Simulation summary

Si2CGe in R3m / PBEsol / density of states within about 0.2 eV of the Fermi level: 0.220 states/eV per atom
VRuN in I-4m2, (100) surface, 4.0 Å film / PBE / density of states within about 0.2 eV of the Fermi level: 0.925 states/eV per atom
NiFe in P-6m2, (11-20) surface, 4.9 Å film / PBEsol / density of states within about 0.2 eV of the Fermi level: 0.962 states/eV per atom / largest spin moment on one atom: 2.924 μB
HfNb2VC4 in R3m / r2SCAN / density of states within about 0.2 eV of the Fermi level: 0.396 states/eV per atom
L11 NiCu / vdW-DF-C09 (remark: doubtful) / density of states within about 0.2 eV of the Fermi level: 0.859 states/eV per atom
tetragonal rutile VO2, (100) surface, 9.1 Å film / LDA / density of states within about 0.2 eV of the Fermi level: 0.643 states/eV per atom
SnCd2Se2Te in P3m1 / PBE / density of states within about 0.2 eV of the Fermi level: 0.141 states/eV per atom
NaScHgCd in P4mm, (110) surface, 9.8 Å film / LDA (remark: doubtful) / density of states within about 0.2 eV of the Fermi level: 0.933 states/eV per atom
HfNi2Si2 in I4/mmm, (100) surface, 3.8 Å film / PBE / density of states within about 0.2 eV of the Fermi level: 0.588 states/eV per atom
Ta3Ge5Si in C2, (001) surface, 6.8 Å film / PBEsol / density of states within about 0.2 eV of the Fermi level: 0.684 states/eV per atom
RuNiGe2 in P21, (001) surface, 14.2 Å film / PBE / density of states within about 0.2 eV of the Fermi level: 0.533 states/eV per atom
ZrSi2 in Fddd, (110) surface, 11.0 Å film / PBE / density of states within about 0.2 eV of the Fermi level: 0.463 states/eV per atom